DFT results

Calculations on cubic AlLaYZn (space group F-43m) with r²SCAN+SOC yield a DOS within ~0.4 eV of EF of 0.684 states/eV per atom.
With DFT-PBEsol, we obtain for Mo substituting for W in WCrMn4 (space group F-43m) (1 in 4) a DOS within ~0.4 eV of EF of 1.350 states/eV per atom.
With MGGAC, we obtain for the neutral point defect V_Ir in cubic Laves phase Ir2Yb (periodic cell with 24 atoms) a DOS within ~0.4 eV of EF of 0.704 states/eV per atom.
With DFT-r2SCAN, we obtain for a neutral Ni-on-Pd antisite (next to 2 Ni, 2 Pd and 8 Pt) in Pt4Pd3Ni (space group C2/m) (32-atom cell) a DOS within ~0.4 eV of EF of 1.130 states/eV per atom, a spin polarization around the Fermi energy of -23.95 %, a total spin magnetic moment of the cell of 12.77 μB and a largest local spin magnetic moment μ_spin of 1.199 μB.
Calculations on tetragonal Al5W2 (space group P4/mbm) with DFT-r2SCAN yield a DOS within ~0.4 eV of EF of 0.410 states/eV per atom.
Calculations on the point defect Ti_Mo in trigonal CMo2 (space group P-31m) (1/18 substitution) with DFT-PBEsol yield a DOS within ~0.4 eV of EF of 0.606 states/eV per atom.
Calculations on monoclinic AgAu3Sb4Te4 (space group Cm) with DFT-PBEsol yield a DOS within ~0.4 eV of EF of 0.357 states/eV per atom, a highest Γ-point phonon frequency of the simulation cell of 178.8 cm⁻¹ and an E_mix (ref. AgSbTe and AuSbTe, both C2/m) of 4.550 meV atom⁻¹.
With DFT-r2SCAN, we obtain for a neutral Sc vacancy in LaScGa2 (space group P4/mmm) (32-atom cell) a DOS within ~0.4 eV of EF of 0.637 states/eV per atom.
With r²SCAN+SOC, we obtain for the point defect Cd_Nb in cubic perovskite BaNbO3 (1/8 substitution) a DOS within ~0.4 eV of EF of 0.254 states/eV per atom.
With AM05, we obtain for Sc3TiN4 (space group Cmmm) a DOS within ~0.4 eV of EF of 0.191 states/eV per atom.
Calculations on orthorhombic Sc5Si2Te (space group Fmmm) with HSE12 yield a DOS within ~0.4 eV of EF of 0.790 states/eV per atom.
Calculations on orthorhombic MgO4Ru (space group Pnc2) with DFT-PBEsol yield a DOS within ~0.4 eV of EF of 0.622 states/eV per atom.
With DFT-PBEsol, we obtain for the point defect Cd_Zn in tetragonal Co2ZnZr (space group P4/mmm) (1/8 substitution) a DOS within ~0.4 eV of EF of 0.340 states/eV per atom.
With DFT-PBEsol, we obtain for Co substituting for Ni in YPt3Ni2 (space group P6/mmm) (1 in 12) a DOS within ~0.4 eV of EF of 0.888 states/eV per atom, a spin polarization around the Fermi energy of -3.71 %, a total spin magnetic moment of the cell of 1.073 μB and a largest local spin magnetic moment μ_spin of 1.028 μB.
Calculations on monoclinic Pt8Sr3Zn (space group Cm) with DFT-PBEsol yield a DOS within ~0.4 eV of EF of 0.468 states/eV per atom.
With DFT-HSE06, we obtain for a neutral Hf-on-Ir antisite in HfIr3B4 (space group P63/m) (32-atom cell) a DOS within ~0.4 eV of EF of 0.209 states/eV per atom.